Calculated properties

PBE+D3(BJ) gives AuBiCl4 (Cmmm) a unit-cell parameter a of 8.797 Å, a unit-cell edge length b of 9.789 Å, a c of 4.009 Å, a crystallographic density Dx of 5.269 g/cm3, an average nearest-neighbor distance of 2.680 Å and a smallest first-neighbour distance of gold of 2.617 Å.
r2SCAN gives Pt4GeV (P-6m2) (-2.4% isotropic strain within the (0001) plane) a unit-cell parameter a of 4.249 Å, a c of 5.687 Å, a crystallographic density Dx of 16.88 g/cm3, an average nearest-neighbor distance of 2.552 Å, a smallest first-neighbour distance of vanadium of 2.453 Å and a largest V–ligand distance in the first coordination shell of 2.843 Å.